DFT results

According to r2SCAN+rVV10, monoclinic P21/c HfO₂ co-doped with Sr (6.25%) and Mo (6.25%) on the cation sublattice (fully relaxed, single Hf₂₈Sr₂Mo₂O₆₄ SQS) has a mean Born effective charge of Sr of 2.64 e, a mean Born effective charge of Hf of 5.20 e, a mean Born effective charge of Mo of 6.46 e and a mean Born effective charge of O of -2.56 e.